Simulation summary

AlPoI (space group P2₁/c) | r²SCAN+rVV10 | vertical distance between the top and bottom atoms of a layer 5.08 Å | d_interlayer (bulk) 7.33 Å | closest interlayer contact distance 4.13 Å
nickel monoselenide (NiSe) (space group P3̄m1) | r²SCAN+rVV10 | vertical distance between the top and bottom atoms of a layer 3.23 Å | lattice strain on going from bulk to free-standing monolayer -1.2 % | d_interlayer (bulk) 6.15 Å | closest interlayer contact distance 3.69 Å
La₂GeBr₂ (space group P3̄m1) | r²SCAN+rVV10 | vertical distance between the top and bottom atoms of a layer 6.96 Å | lattice strain on going from bulk to free-standing monolayer -0.3 % | d_interlayer (bulk) 9.85 Å | closest interlayer contact distance 3.89 Å
LaHAt2 (space group P63/mmc) | r²SCAN+rVV10 | vertical distance between the top and bottom atoms of a layer 4.56 Å | lattice strain on going from bulk to free-standing monolayer 0.0 % | d_interlayer (bulk) 8.02 Å | closest interlayer contact distance 4.25 Å
intermetallic SrCaRu (space group C2/m) | r²SCAN+rVV10 | vertical distance between the top and bottom atoms of a layer 4.82 Å | d_interlayer (bulk) 7.76 Å | closest interlayer contact distance 4.13 Å
Sb₃SeBr₄Cl₃ (space group P3m1) | r²SCAN+rVV10 | vertical distance between the top and bottom atoms of a layer 3.54 Å | lattice strain on going from bulk to free-standing monolayer 0.0 % | d_interlayer (bulk) 6.28 Å | closest interlayer contact distance 3.70 Å
intermetallic Ba₇SrAu₃ (space group Cm) | r²SCAN+rVV10 | vertical distance between the top and bottom atoms of a layer 3.50 Å | d_interlayer (bulk) 7.52 Å | closest interlayer contact distance 4.64 Å
C₁₂H₁₄AgN₃O₃S (space group Pc) | r²SCAN+rVV10 | vertical distance between the top and bottom atoms of a layer 8.41 Å | d_interlayer (bulk) 7.37 Å | closest interlayer contact distance 1.94 Å
Ba3SiN3 (space group Cmce) | r²SCAN+rVV10 | vertical distance between the top and bottom atoms of a layer 6.85 Å | d_interlayer (bulk) 11.50 Å | closest interlayer contact distance 5.02 Å
BSeF (space group R3m) | r²SCAN+rVV10 | vertical distance between the top and bottom atoms of a layer 2.25 Å | lattice strain on going from bulk to free-standing monolayer 0.3 % | d_interlayer (bulk) 5.12 Å | closest interlayer contact distance 3.43 Å
C₅H₃ClCuNS (space group P2₁/c) | r²SCAN+rVV10 | vertical distance between the top and bottom atoms of a layer 11.57 Å | d_interlayer (bulk) 13.37 Å | closest interlayer contact distance 2.82 Å
Zn₃In₂F₈ (zinc indium fluoride) (space group C2/m) | r²SCAN+rVV10 | vertical distance between the top and bottom atoms of a layer 5.12 Å | lattice strain on going from bulk to free-standing monolayer 0.0 % | d_interlayer (bulk) 6.73 Å | closest interlayer contact distance 3.36 Å